Simulation summary

| formula | space group | system | functional | remark | vacuum work function [eV] |
|---|---|---|---|---|---|
| Mn2Co4Ga2C | I4/mmm, no. 139 | (101) face, slab thickness = 12.6 Å | PBEsol | - | 4.95 |
| AuCuIn | I4/mmm, no. 139 | (001) face, slab thickness = 13.6 Å | HSE06 | - | 4.26 |
| Zr3Se2 | I4/mmm, no. 139 | (100) face, slab thickness = 5.5 Å | HSE06 | - | 3.58 |
| Ti4CrGe3 | I4/mcm, no. 140 | (101) face, slab thickness = 11.0 Å | PBEsol | doubtful | 4.00 |
| OsTlOCl4 | C2/m, no. 12 | atomically thin sheet, N = 2 layers | r2SCAN | doubtful | 6.69 |
| YPd2Zn4 | P4_2/mnm, no. 136 | (100) face, slab thickness = 7.3 Å | r2SCAN | - | 4.07 |
| Sn2MnTe4 | C2/m, no. 12 | (100) face, slab thickness = 6.8 Å | r2SCAN | doubtful | 4.34 |
| Sr3PdCu | - | film with its surfaces parallel to the (010) planes, thickness ≈ 8 Å, indices referred to the ordered cell, Na substituted for the outermost Sr | PBEsol | - | 3.14 |
| Mg2ZrTi | P4mm | (110) surface, 10.5 Å film | PBEsol | - | 3.61 |
| TaPd3 | Pmmn, no. 59 | (100) face, slab thickness = 4.5 Å | PBEsol | - | 5.17 |
| Hf3Mn2Pd | P4/mmm | (110) surface, 4.5 Å film | r2SCAN+rVV10 | - | 4.16 |
| LaFeIrSi2 | I-4m2, no. 119 | (100) face, slab thickness = 8.1 Å | HSE06 | - | 3.77 |